Simulation summary

With r2SCAN+rVV10, we obtain for a surface Cu atom (bonded to 9 Cu, and to C of the adsorbate; 0.1 Å above the adsorbate-free surface's top heavy atom; one of 3 alike) beside the adsorbed product of the step InMe3 → InMe2* + Me* on clean Cu(111) (surface coverage 1.14 nm⁻²) (remark: the product may have lower forms) a min. Cu-Cu bond distance of 2.49 Å, a longest Cu–Cu bond of 2.55 Å and a Cu–C(ads) bond length of 2.21 Å.